DFT results

| compound | symmetry | system | theory | remark | hole mass (harmonic mean over directions) [m_e] |
|---|---|---|---|---|---|
| MgBeSi2As4 | I-4 | - | mBEEF | - | 0.291 |
| KCO2H | Cmcm | (100) plane strained biaxially by -2% | optPBE-vdW | doubtful | 4.977 |
| OCl2 | I41/amd | at a pressure of 2 GPa | vdW-DF2 | - | 1.556 |
| ordered Zr0.75Ti0.25O2 | P-43m | (001) plane strained biaxially by +1.2% | DFT-HSE06 | doubtful | 2.604 |